First-principles data

Q: What does binary-encounter-Bethe (BEB) theory on Hartree-Fock orbitals with an ωB97M-V threshold give for gaseous PtCl2(CO)2 (name: dicarbonyldichloroplatinum) (remark: not checked against measurements; Hartree-Fock's electronic state may differ from DFT's)?
A: The peak total electron-impact ionization cross section is 15.8 Å² and the electron energy at the peak of the ionization cross section is 82 eV.

Task: estimate the binary-encounter-Bethe (BEB) theory on Hartree-Fock orbitals with an ωB97M-V threshold result for gaseous MoCl2(OMe) (name: dichloro(methoxo)molybdenum) (remark: not checked against measurements; Hartree-Fock's electronic state may differ from DFT's).
Answer: peak total electron-impact ionization cross section 14.3 Å² and electron energy at the peak of the ionization cross section 78 eV